DFT results

Task: estimate the r²SCAN+D4 result for GeTe2 [P63mc].
Answer: bulk modulus 24 GPa

Task: estimate the DFT-PBEsol result for Pt$_{2}$CoMo$_{3}$ [Pmma, #51].
Answer: bulk modulus 298 GPa

Task: estimate the r²SCAN+rVV10 result for Bi$_{8}$Se$_{9}$ [R-3m, #166].
Answer: bulk modulus 35 GPa

Q: What does r²SCAN+rVV10 give for wurtzite InP [P63mc]?
A: The bulk modulus is 70 GPa.
When InP (zincblende, F-43m) is measured, the bulk modulus is 71.1 GPa (single crystal, 300 K, from measured elastic constants, ultrasonic wave velocities).

Task: estimate the DFT-r2SCAN result for SnCd$_{2}$SiP$_{4}$ [I-4, #82].
Answer: bulk modulus 73 GPa

Task: estimate the DFT-r2SCAN result for AgGa11O17 [Cmcm].
Answer: bulk modulus 133 GPa

Q: What does DFT-r2SCAN give for La2MgNiO6 [R-3]?
A: The bulk modulus is 168 GPa.

Task: estimate the r²SCAN+U result for LiMg$_{7}$GeV$_{15}$O$_{32}$ [R3, #146].
Answer: bulk modulus 168 GPa

Task: estimate the DFT-r2SCAN result for AlCuAu$_{2}$ [Fm-3m, #225].
Answer: bulk modulus 154 GPa

Task: estimate the DFT-r2SCAN result for WTa$_{2}$S$_{6}$ [P6$_{3}$/mcm, #193].
Answer: bulk modulus 43 GPa

Task: estimate the r²SCAN+rVV10 result for HgBaSe$_{2}$ [Pnma, #62].
Answer: bulk modulus 37 GPa

Task: estimate the DFT-r2SCAN result for YNi6Si6 [P-4b2].
Answer: bulk modulus 183 GPa

Q: What does DFT-r2SCAN give for ReB$_{6}$O$_{12}$ [P-1, #2]?
A: The bulk modulus is 50 GPa.

Q: What does DFT-PBEsol give for Ti$_{2}$PSe$_{2}$ [R-3m, #166]?
A: The bulk modulus is 52 GPa.

Task: estimate the DFT-r2SCAN result for NaTi3N4 [R-3m].
Answer: bulk modulus 188 GPa

Task: estimate the DFT-r2SCAN result for Pb$_{2}$Ta$_{2}$Sc$_{3}$B$_{8}$ [P-6m2, #187].
Answer: bulk modulus 140 GPa

Task: estimate the DFT-PBEsol result for Sn$_{2}$InNi$_{2}$Sb [R-3m, #166].
Answer: bulk modulus 95 GPa

Q: What does r²SCAN+U+rVV10 give for MoPbSbO$_{4}$ [P4$_{2}$/m, #84]?
A: The bulk modulus is 64 GPa.

Task: estimate the r²SCAN+rVV10 result for ordered CsTe$_{0.75}$Se$_{0.25}$ [Cmmm, #65].
Answer: bulk modulus 15 GPa

Task: estimate the r²SCAN+rVV10 result for orthorhombic yttrium trifluoride.
Answer: bulk modulus 132 GPa

Q: What does r²SCAN+rVV10 give for CaSb2Te4 [R-3m]?
A: The bulk modulus is 32 GPa.

Q: What does DFT-r2SCAN give for Sr$_{5}$Li$_{10}$Ge$_{4}$SiO$_{20}$ [P1, #1]?
A: The bulk modulus is 90 GPa.

Task: estimate the r²SCAN+rVV10 result for ilmenite sodium antimonate [R-3, #148].
Answer: bulk modulus 89 GPa

Q: What does DFT-r2SCAN give for Be$_{2}$Ta [Fd-3m, #227]?
A: The bulk modulus is 174 GPa.